Be/Sb co-substituted anatase TiO2 with 1 Be and 2 Sb on the Ti sublattice per 16 f.u., minimum-energy configuration among those examined, symmetry P1, at zero applied stress, ideal anatase axes ordered a ≤ b
functional: PBEsol on r2SCAN+rVV10 geometries
remark: not checked against measurements
mean Born effective charge of Sb along a: 5.86 e
mean Born effective charge of Sb along b: 5.95 e
mean Born effective charge of Sb along c: 4.95 e
mean Born effective charge of Ti along a: 6.04 e
mean Born effective charge of Ti along b: 5.98 e
mean Born effective charge of Ti along c: 5.47 e